compound	system	functional	remark	result
α-cristobalite SiO$_2$(101) slab with single (Q3) silanols at a coverage of 4.9 nm⁻²	B atom (in a molecule with no bond to the surface; bonded to 3 N) of intact adsorbed B(NMe2)3, coverage 0.61 per nm²	PBEsol ΔSCF on r2SCAN+rVV10 geometries	its lab check passed, but had no case like this	E$_B$(B 1s) (adsorbate-free surface E$_{vac}$ = 0, calibrated to one experimental line) 196.22 eV
AlN(0001), with OH on three in four of the top Al atoms and H2O on the rest	B atom (bonded to 3 Cl, and to O of the surface) of intact adsorbed BCl3, coverage 1.00 per nm²	HSE06 ΔSCF on r2SCAN+rVV10 geometries	its lab check passed, but had no case like this; the slab has an unscreened polarization field; the surface is metastable, as it has a lower form; the slab's own field lowers the top's lines by roughly 0.55 eV against the substrate's; a bond of the surface opens	E$_B$(B 1s) (adsorbate-free surface E$_{vac}$ = 0, calibrated to one experimental line) 197.46 eV
aminated monoclinic HfO2(001), with 3.8 bridging NH2 and 3.8 bridging OH per nm²	B atom (bonded to 3 F, and to O of the surface) of intact adsorbed BF3, coverage 0.95 per nm²	PBEsol ΔSCF on r2SCAN+rVV10 geometries	its lab check passed, but had no case like this; the surface is metastable, as it has a lower form	E$_B$(B 1s) (adsorbate-free surface E$_{vac}$ = 0, calibrated to one experimental line) 198.41 eV
uncovered (111) face of copper	B atom (in B2H5; bonded to 4 H and B) of the adsorbed product of the step B2H6 → H* + B2H5* (B2H6 dissociates at its B-H bond), coverage 1.14 per nm²	RPBE ΔSCF on r2SCAN+rVV10 geometries	its lab check passed, but had no case like this; the product may have lower forms	B 1s binding energy (referenced to the Fermi level, calibrated to one measured line) 189.16 eV
TiN(111), with a full layer of NH in the places of the next N	B atom (bonded to 3 Cl, and to N of the surface) of intact adsorbed BCl3, coverage 1.08 per nm²	r2SCAN ΔSCF on r2SCAN+rVV10 geometries	its lab check passed, but had no case like this; an idealized termination	B 1s binding energy (referenced to the Fermi level, calibrated to one measured line) 192.49 eV
(100) surface of Si$_{0.5}$Ge$_{0.5}$ with each dimer capped by OH at silicon and H at germanium, the groups alternating sides along the row	B atom (bonded to 3 Cl, and to O of the surface) of intact adsorbed BCl3, coverage 0.82 per nm²	r2SCAN ΔSCF on r2SCAN+rVV10 geometries	its lab check passed, but had no case like this; one random arrangement of the alloy	E$_B$(B 1s) (adsorbate-free surface E$_{vac}$ = 0, calibrated to one experimental line) 197.86 eV
bare α-Al2O3(0001)	B atom (bonded to 3 H, and to O of the surface) of intact adsorbed BH3, coverage 0.73 per nm²	PBEsol ΔSCF on r2SCAN+rVV10 geometries	its lab check passed, but had no case like this	E$_B$(B 1s) (adsorbate-free surface E$_{vac}$ = 0, calibrated to one experimental line) 194.90 eV